PBEsol+SOC predicts that a (010)-oriented CoMnS3 surface (space group P21/m) (6.5 Å film) (remark: doubtful) has a surface formation energy of 0.78 J/m².
vdW-DF2 gives a (001)-oriented Sc2Zr3C4 surface (space group C2/m) (14.1 Å film) (remark: doubtful: it includes the strain energy of another functional's geometry) a surface formation energy of 1.41 J/m².
BEEF-vdW predicts that a (110)-oriented Ti4WCo3 surface (space group P4/mmm) (8.5 Å film) (remark: doubtful: it includes the strain energy of another functional's geometry) has a surface formation energy of 2.17 J/m².
r²SCAN predicts that a (11-20)-oriented Hf2CoCuGe2 surface (space group P3m1) (8.1 Å film) has a surface formation energy of 2.08 J/m².
HISS gives a (11-20)-oriented HfPdNiAl surface (space group P-6m2) (4.1 Å film) (remark: doubtful: it includes the strain energy of another functional's geometry) a surface formation energy of 2.02 J/m².
HISS predicts that the (100) surface of NiAgCu2 (space group I4/mmm) (9.3 Å film) (remark: doubtful: it includes the strain energy of another functional's geometry) has a surface formation energy of 1.34 J/m².
r²SCAN predicts that a (100)-oriented Pt2CuZn surface (space group I4/mmm) (5.9 Å film) has a surface formation energy of 1.91 J/m².
r²SCAN+rVV10 gives a (110)-oriented NaCuC2 surface (space group P4/mmm) (7.9 Å film) (remark: doubtful: it includes the strain energy of another functional's geometry) a surface formation energy of 0.31 J/m².
GGA-PBEsol gives a (11-20)-oriented Y3Bi2S surface (space group P-3m1) (8.4 Å film) a surface formation energy of 0.93 J/m².
r²SCAN+D3(BJ)-ATM gives a (001)-oriented Ca3Ag2F8 surface (space group P2/m) (9.6 Å film) a surface formation energy of 0.49 J/m².
GGA-PBEsol predicts that a (001)-oriented Li2O surface (space group P42/mnm) (18.4 Å film) has a surface formation energy of 1.22 J/m².
r²SCAN+D3(BJ) gives a (010)-oriented Cu2HfS3 surface (space group P21/m) (9.1 Å film) a surface formation energy of 0.85 J/m².